First-principles data

Task: estimate the r2SCAN+rVV10//rev-vdW-DF2 result for C2 adsorbed on Ru(0001) precovered with 5.9 N per nm² (1.02 nm² cell) (remark: the same calculation in rev-vdW-DF2 missed its lab check on clean surfaces; the layer rearranges into a higher form than its reference, and a lower one may exist).
Answer: energy of formation from CH₄(g) and H₂(g) 4.11 eV and adsorption energy penalty vs. the clean surface (positive = weaker binding) 0.97 eV

Q: What does RPBE//rev-vdW-DF2 give for Mo(cyclo[CCHCHCHCH])Cp adsorbed on Mo(110) (remark: the same calculation in rev-vdW-DF2 missed its lab check)?
A: The formation energy referenced to solid Mo and gas-phase CH₄ and H₂ is 11.54 eV.

Q: What does HISS give for a-InGaZnO₄:O_i (at a site where it rests at charge 0 as a peroxide ion, with O bonded to Ga at 1.94 Å, In at 2.21 Å, and O bonded to In at 2.10 Å, Zn at 2.17 Å, Fermi level at the conduction band minimum, against ½O2) (remark: a learned potential made the glass; not checked against measurements, and a related check on crystals missed; one site in one model)?
A: The formation energy in charge state 0 is 0.89 eV and the formation energy in charge state -2 is -2.53 eV.